Calculated properties

amorphous SiO2 surface with an OH density of 4.1 nm⁻², reaction O-H* + Ru(PhEt)(Et-chd) → O-Ru(PhEt)(Et-chd·H)* (Ru(PhEt)(Et-chd) = (1-ethyl-1,4-cyclohexadiene)(ethylbenzene)ruthenium) at a full inhibitor layer of (dimethylamino)trimethylsilane (bound by SiMe3(NMe2) + H* → SiC3H9* + C2H7N; 2.8 per nm²), 1.45 nm² cell | optB88-vdW//r2SCAN+rVV10 (remark: not checked against measurements; a higher saddle may lie on the way; a spectator ligand has slipped on or left its metal; an unconfirmed saddle; crowded by its periodic images; one patch of a glass that a learned potential made; the slab has a lower form) | activation barrier (from the adsorbed state): 3.67 eV
otherwise H-covered Si(001)-2×1, reaction H2O(g) → OH* + H* (dissociative adsorption) at neighbouring atoms of two dimers in one row (bare Si and bare Si), 2.36 nm² cell | RPBE//r2SCAN+rVV10 (remark: r2SCAN+rVV10 missed its lab check on barriers) | activation barrier (from the adsorbed state): 0.07 eV | transition-state energy (relative to the separated reactants): -0.34 eV | reverse barrier: 2.13 eV